Computed values

## SrGeOSe2 in P212121, La substituting for Sr, 1 in 8
r²SCAN+D3(BJ) results
total magnetization of the cell: 1 μB
maximum local spin moment: 0.204 μB